{"formula": "S ingress at the Al-terminated (100) face of RuAl", "case": "sulfur at 1.4 atoms per nm², moving from its lowest energy minimum at depths up to 2.15 Å to its lowest at depths of 2.15 to 4.3 Å", "xc": "BEEF-vdW on rescaled rev-vdW-DF2 geometries", "remark": "not checked against measurements; a host atom moved far off its site; metastable, as a structure with a displaced host atom lies over 1 eV lower; the saddle leads to a state with a displaced host atom", "ZPE-uncorrected overall barrier [eV]": 1.08}
{"formula": "polar o-Hf0.5Zr0.5O2 with 6.25% of the cations replaced by Si", "case": "(001)-oriented film, ε = -3% (biaxial), one Hf15Zr15Si2O64 special quasirandom structure, monodomain, x1 along the long cell axis, x3 along P referenced to fluorite", "xc": "LDA", "remark": "not checked against measurements", "elastic modulus C11 [GPa]": 470, "elastic modulus C22 [GPa]": 384, "elastic modulus C33 [GPa]": 384, "elastic modulus C23 [GPa]": 164, "elastic modulus C13 [GPa]": 152, "elastic modulus C12 [GPa]": 221}
{"formula": "TiN (100), bare", "case": "reaction Ru(tmm)(CO)3 → Ru(tmm)(CO)2* + CO* (Ru(tmm)(CO)3 = tricarbonyl(trimethylenemethane)ruthenium) at a full inhibitor layer of CF3COOH (bound by CF3COOH → C2O2F3* + ½ H2; 5.6 per nm²), 1.78 nm² periodic slab, gas held at 10 Pa", "xc": "transition-state theory on optB88-vdW//r2SCAN+rVV10", "remark": "not checked against measurements; from a constrained structure, not a true saddle; with estimated vibrations", "log10 of the reactive sticking probability at 250 °C": -58.3}
{"formula": "ferroelectric LiTaO3", "case": "F_{O}, each chemical potential set to the energy per atom of the pure element", "xc": "r2SCAN with HSE06 band edges", "remark": "not checked against measurements", "defect formation enthalpy with the Fermi energy at midgap [eV]": -1.49, "thermodynamically stable charge state at EF = E_VBM + Eg/2 [e]": 1}
{"formula": "gas-phase reaction CF2CCHC(CF2)OH → CF2CCCCF2 + H2O", "xc": "PBE0-D3(BJ)", "transition-state imaginary frequency, given as a positive number [cm⁻¹]": 510, "carbon-hydrogen distance in the activated complex (bond being broken) [angstrom]": 1.878, "carbon-oxygen distance in the activated complex (bond being broken) [angstrom]": 1.575, "oxygen-hydrogen distance in the activated complex (bond being formed) [angstrom]": 1.034}
{"formula": "amorphous indium-gallium oxide (1:5 In:Ga)", "case": "In atom (neighbours O at 2.06, 2.09, 2.14, 2.19, 2.34 and 2.45 Å; nearest metal Ga at 3.17 Å; 5.13 Å from the defect) at an O vacancy (charge +1; the missing O was bonded to 3 Ga; nearest metals Ga at 1.7 Å, Ga at 1.9 Å, Ga at 2.2 Å, Ga at 3.4 Å and Ga at 3.5 Å)", "xc": "r2SCAN", "remark": "a learned potential made the glass; this form is never the stable one in HSE06", "atomic s spin population ρs in the PAW sphere [electrons]": 0.003, "p-electron spin moment of the atom within its PAW sphere [electrons]": 0.001, "spin-up minus spin-down d occupation in the atom's PAW sphere [electrons]": 0.000}
{"formula": "Si-for-S substitution in a freestanding 1T-phase HfS2 monolayer", "xc": "HSE06", "remark": "a charge is only barely stable; such values missed their lab check", "(-/2-) thermodynamic transition level above the valence band edge [eV]": 2.10, "(-/2-) thermodynamic transition level below the conduction band edge [eV]": 0.08, "ε(-1/-2) vs. vacuum [eV]": -4.95}
{"formula": "W at the Σ9 (221)[1-10] symmetric tilt grain boundary in fcc Cu", "case": "substituting on the most open Cu site, one solute atom per 0.77 nm²", "xc": "r2SCAN", "remark": "this method missed its lab check", "dopant or impurity segregation energy, bulk Cu substitutional site as zero (negative if trapped) [eV]": -0.12}
{"formula": "tetragonal rutile SnO2", "case": "V_{O}, charge +1, spin 1/2, about C2v symmetry, nucleus: Sn with 6 O at 2.05 to 2.09 Å, 3.7 Å from the atom with the most spin, mean of 4 alike", "xc": "HSE06", "remark": "the isotropic part lacks core polarization", "Fermi contact term of the ¹¹⁹Sn hyperfine interaction [MHz]": -239, "¹¹⁹Sn dipolar hyperfine coupling T (A∥ = a_iso + 2T) [MHz]": -3.40}
{"formula": "0.5 ML O(3-fold hollow)/Mo(110)-(2×1)", "case": "surface Mo atom (bonded to O and 10 Mo, and to C and In of the adsorbate; 1.1 Å below the adsorbate-free surface's top heavy atom) beside reacted InMe3 (split into CH3In (on Mo) and 2 × CH3 (on Mo)), adsorbed at a surface density of 0.89 × 10¹⁴ per cm²", "xc": "r2SCAN+rVV10", "remark": "other products may be lower", "interatomic distance between bonded Mo and O atoms [angstrom]": 2.10, "shortest Mo–Mo bond length [angstrom]": 2.62, "longest Mo–Mo bond length [angstrom]": 3.23, "Mo–C bond length to the adsorbate [angstrom]": 2.35, "Mo–In bond length to the adsorbate [angstrom]": 3.06}
{"formula": "PF2O* dissociation to PFO* + F* at the (211) surface of rhodium", "xc": "r2SCAN+rVV10//rev-vdW-DF2", "remark": "the same calculation in rev-vdW-DF2 missed its lab check; the slab's lower magnetic state isn't used", "barrier height from the adsorbed reactant to the transition state [eV]": 0.86}
{"formula": "SiClCH2CHCH2* → CH2CHCH2* + SiCl* over the Si-terminated (011) facet of IrSi (b < a < c)", "xc": "harmonic transition-state theory on optB88-vdW//rev-vdW-DF2", "remark": "the same calculation in rev-vdW-DF2 missed its lab check on barriers; no saddle was found on the path", "log10 of the forward rate coefficient in s⁻¹ at 200 °C": 7.1, "log10 of the forward rate coefficient in s⁻¹ at 300 °C": 8.7, "log10 of the forward rate coefficient in s⁻¹ at 400 °C": 9.7, "log10 of the reverse rate constant in s⁻¹ at 300 °C, per site at unit coverages": 9.5}